1. rupture of the Si–N linkage of Si(OH)3-N(SiH3)2, a molecular model of silicon nitride, by F⁻ together with NH4⁺ in aqueous medium, 3 additional explicit water molecules, 1 M preassociated etchant, associative pathway: PBE0-D3(BJ)/SMD//B3LYP-D4 (remark: this method missed its lab check) Gibbs energy of the product complex relative to the separated reactants (25 °C) -3.1 kJ/mol
2. Si–Ge bond cleavage in SiH2(OH)-Ge(GeH3)3 (a cluster model of SiGe) by OH⁻ in aqueous solution, explicit solvation by 3 further H2O, 1 mol dm⁻³ etchant, by an associative mechanism: ωB97M-V/SMD//B3LYP-D4 (remark: this method missed its lab check) Gibbs energy of the product complex relative to the separated reactants (25 °C) -80.8 kJ/mol
3. attack of HF2⁻, accompanied by NH4⁺, that cleaves the Ga–O bond of Ga(OH)2(H2O)-OGa(OH)2(H2O) (a molecular model of Ga2O3) in water, 3 additional explicit water molecules, 1 M preassociated etchant, incoming ligand binds to the metal first: PBE0-D3(BJ)/SMD//B3LYP-D4 (remark: this method missed its lab check; includes the metal's uptake of water; the metal may hold too few waters; forms with a further bridge, which can be much lower, were left out) Gibbs energy of the product complex relative to the separated reactants (25 °C) -27.4 kJ/mol
4. the aqueous cleavage of the Si-O bond of Si(OH)2-O in the ring Si(OH)2O(Si(OH)2O)3 (a cluster model of SiO2) by HF, 3 further explicit waters, etchant at 1 mol/L, associative path: PBE0-D3(BJ)/SMD//B3LYP-D4 (remark: this method missed its lab check) Gibbs energy of the product complex relative to the separated reactants (25 °C) -10.7 kJ/mol
5. Si-C bond scission in SiF3-CH3 (low-k SiCOH cluster model) by aqueous F⁻ in the presence of NH4⁺, 3 additional explicit water molecules, 1 M preassociated etchant, associative pathway: DLPNO-CCSD(T)/CBS//B3LYP-D4 plus ωB97M-V/SMD solvation (remark: this method missed its lab check) Gibbs energy of the product complex relative to the separated reactants (25 °C) -104.9 kJ/mol
6. the aqueous cleavage of the Ti-O bond of TiF3-OTi(OH)3 (a cluster model of TiO2) by H3PO4, 3 further explicit waters, etchant at 1 mol/L, a path on which the metal first binds the new group: r²SCAN-D4/SMD//B3LYP-D4 (remark: this method missed its lab check; includes the metal's uptake of water; the metal may hold too few waters; forms with a further bridge, which can be much lower, were left out) Gibbs energy of the product complex relative to the separated reactants (25 °C) -8.2 kJ/mol
7. aqueous cleavage of the Si-H bond of Si(OSiH3)3-H (a cluster model of silicon's native oxide) by OH⁻ with N(CH3)4⁺, 3 additional explicit water molecules, 1 M preassociated etchant, associative pathway: PBE0-D3(BJ)/SMD//B3LYP-D4 (remark: this method missed its lab check) Gibbs energy of the product complex relative to the separated reactants (25 °C) -93.8 kJ/mol
8. wet-etch step in which aqueous F⁻ breaks the Ge-Si bond of the SiGe cluster model GeH(OH)2-SiH3, explicit solvation by 3 further H2O, 1 mol dm⁻³ etchant, by an associative mechanism: LC-ωPBE-D3(BJ)/SMD//B3LYP-D4 (remark: this method missed its lab check) Gibbs energy of the product complex relative to the separated reactants (25 °C) 11.3 kJ/mol
9. the aqueous cleavage of the B-N bond of B(OH)2-NHSiH3 (a cluster model of SiBN) by OH⁻, 3 further explicit waters, etchant at 1 mol/L, associative path: LC-ωPBE-D3(BJ)/SMD//B3LYP-D4 (remark: this method missed its lab check) Gibbs energy of the product complex relative to the separated reactants (25 °C) -14.5 kJ/mol
10. Ge–Si bond cleavage in GeH2(OH)-SiH3 (a cluster model of SiGe) by OH⁻ in aqueous solution, explicit solvation by 3 further H2O, 1 mol dm⁻³ etchant, by an associative mechanism: ωB97M-V/C-PCM//B3LYP-D4 (remark: this method missed its lab check) Gibbs energy of the product complex relative to the separated reactants (25 °C) -3.6 kJ/mol
11. aqueous cleavage of the Sn-O bond of Sn(OH)3-OZn(OH)(H2O)2 (a cluster model of an oxide of In, Ga, Zn or Sn, such as IGZO or ITO) by H2O2 (keeping its O-O bond), 3 additional explicit water molecules, 1 M etchant, pathway in which the metal first binds the incoming group: ωB97M-V/C-PCM//B3LYP-D4 (remark: this method missed its lab check; includes the metal's uptake of water; the metal may hold too few waters; forms with a further bridge, which can be much lower, were left out) Gibbs energy of the product complex relative to the separated reactants (25 °C) -57.8 kJ/mol
12. aqueous cleavage of the Si-O bond of Si(OH)-O at a bridgehead of the cage Si(OSiH2O)3SiH (a cluster model of SiO2) by acid hydrolysis with H3O⁺, explicit solvation by 3 further H2O, 1 mol dm⁻³ etchant, by an associative mechanism: r²SCAN-D4/SMD//B3LYP-D4 (remark: this method missed its lab check; probably too high, as the hydronium must stay beside the bond) Gibbs energy of the product complex relative to the separated reactants (25 °C) 41.0 kJ/mol
13. the aqueous cleavage of the Si-N bond of SiF3-NHSiH3 (a cluster model of silicon nitride) by HCl, 3 further explicit waters, etchant at 1 mol/L, its parts already together, associative path: r²SCAN-D4/SMD//B3LYP-D4 (remark: this method missed its lab check) Gibbs energy of the product complex relative to the separated reactants (25 °C) -20.1 kJ/mol
14. the aqueous cleavage of the Si-N bond of Si(NH2)2(OH)-NHSiH3 (a cluster model of silicon nitride) by OH⁻ with N(CH3)4⁺, 3 further explicit waters, etchant at 1 mol/L, its parts already together, associative path: r²SCAN-D4/SMD//B3LYP-D4 (remark: this method missed its lab check) Gibbs energy of the product complex relative to the separated reactants (25 °C) -36.9 kJ/mol
15. Si–O bond scission in Si(OSiH3)(OH)2-OSiH3, a molecular model of SiO2, via acidic hydrolysis with H3O⁺ in water, explicit solvation by 3 further H2O, 1 mol dm⁻³ etchant, by an associative mechanism: DLPNO-CCSD(T)/CBS//B3LYP-D4 plus ωB97M-V/SMD solvation (remark: this method missed its lab check; probably too high, as the hydronium must stay beside the bond) Gibbs energy of the product complex relative to the separated reactants (25 °C) 58.0 kJ/mol
16. Si–C bond scission in Si(NH2)3-CH2SiH3, a molecular model of SiCN, via acidic hydrolysis with H3O⁺ in water, explicit solvation by 3 further H2O, 1 mol dm⁻³ etchant, by an associative mechanism: ωB97M-V/SMD//B3LYP-D4 (remark: this method missed its lab check) Gibbs energy of the product complex relative to the separated reactants (25 °C) -165.4 kJ/mol